| crystal | case | theory | remark | coating thickness t (highest atom of the surface before coating to highest atom of the monolayer, H ignored) [angstrom] |
|---|---|---|---|---|
| bare β-Mo2N(001) | ordered monolayer of the phosphonic acid C18H39O3P (R-PO(OH)2 → RPO3H* + ½ H2, R = octadecyl), 3.69 molecules per nm², 2 per cell | rev-vdW-DF2 | this kind of calculation missed its lab check; r2SCAN+rVV10's magnetism here may be an artefact; protons moved, so the layer isn't quite the equation's product | 18.4 |
| adsorbate-free Al(111) surface | ordered monolayer of the carboxylic acid C9H18O2 (R-COOH → RCOO* + ½ H2, R = octyl), areal density 4.15 nm⁻², 2-molecule supercell | rev-vdW-DF2 | this kind of calculation missed its lab check | 10.3 |
| bare RuAl(110) | ordered monolayer of the alcohol C18H38O (R-OH → RO* + ½ H2, R = octadecyl), 3.99 molecules per nm², 1 per cell | rev-vdW-DF2 | this kind of calculation missed its lab check; r2SCAN+rVV10's magnetism here may be an artefact | 17.7 |
| uncovered (110) surface of SnO2 with the rutile structure | ordered monolayer of the carboxylic acid C13H10O2 (R-COOH → RCOO* + H*, R = biphenyl-4-yl, H* on a surface anion), areal density 3.11 nm⁻², 2-molecule supercell | rev-vdW-DF2 | this kind of calculation missed its lab check; sensitive to the slab's thickness | 8.1 |
| adsorbate-free Pt(111) surface | ordered monolayer of the carboxylic acid C12H22O2 (R-COOH → RCOO* + ½ H2, R = undec-10-enyl), areal density 4.28 nm⁻², 2-molecule supercell | rev-vdW-DF2 | this kind of calculation missed its lab check | 13.2 |
| bare W(110) | ordered monolayer of the thiol C11H25NS (R-SH → RS* + ½ H2, R = 11-aminoundecyl), 4.72 molecules per nm², 1 per cell | rev-vdW-DF2 | this kind of calculation missed its lab check | 14.6 |
| uncovered (110) surface of TiO2 with the rutile structure | ordered monolayer of the amine C6H7N (R-NH2 → RNH2*, R = phenyl), areal density 2.61 nm⁻², 1-molecule supercell | rev-vdW-DF2 | this kind of calculation missed its lab check; sensitive to the slab's thickness | 3.2 |
| adsorbate-free Cu(110) surface | ordered monolayer of the phosphonic acid C10H6F17O3P (R-PO(OH)2 → RPO3H* + ½ H2, R = 1H,1H,2H,2H-perfluorodecyl), areal density 3.72 nm⁻², 2-molecule supercell | rev-vdW-DF2 | this kind of calculation missed its lab check | 15.6 |
| uncoated MgO(100) substrate | ordered monolayer of the amine C10H6F17N (R-NH2 → RNH2*, R = 1H,1H,2H,2H-perfluorodecyl), areal density 3.79 nm⁻², 2-molecule supercell | rev-vdW-DF2 | this kind of calculation missed its lab check | 14.8 |
| bare ZrN(100) | ordered monolayer of the carboxylic acid C13H26O2 (R-COOH → RCOO* + ½ H2, R = dodecyl), 3.18 molecules per nm², 1 per cell | rev-vdW-DF2 | this kind of calculation missed its lab check | 12.0 |
| uncovered (110) surface of GeO2 with the rutile structure | ordered monolayer of the sulfonic acid C6H6O3S (R-SO3H → RSO3* + H*, R = phenyl, H* on a surface anion), areal density 3.74 nm⁻², 2-molecule supercell | rev-vdW-DF2 | this kind of calculation missed its lab check; sensitive to the slab's thickness | 5.4 |
| hydroxylated α-Al2O3(0001), with 15.3 bridging OH per nm² | ordered monolayer of the silanetriol C11H24O3Si (O-H* + R-Si(OH)3 → O-Si(OH)2R* + H2O, R = undec-10-enyl), 3.41 molecules per nm², 2 per cell | rev-vdW-DF2 | this kind of calculation missed its lab check; the silanes aren't cross-linked | 11.5 |
| adsorbate-free Rh(111) surface | ordered monolayer of the phosphonic acid C6H2F5O3P (R-PO(OH)2 → RPO3H* + ½ H2, R = pentafluorophenyl), areal density 2.68 nm⁻², 1-molecule supercell | rev-vdW-DF2 | this kind of calculation missed its lab check | 8.7 |
| adsorbate-free Ir(111) surface | ordered monolayer of the carboxylic acid C12H24O3 (R-COOH → RCOO* + ½ H2, R = 11-hydroxyundecyl), areal density 3.93 nm⁻², 1-molecule supercell | rev-vdW-DF2 | this kind of calculation missed its lab check | 12.6 |
| clean wurtzite ZnO(10-10) slab | ordered monolayer of the amine C12H27N (R-NH2 → RNH2*, R = dodecyl), areal density 3.98 nm⁻², 2-molecule supercell | rev-vdW-DF2 | this kind of calculation missed its lab check | 12.1 |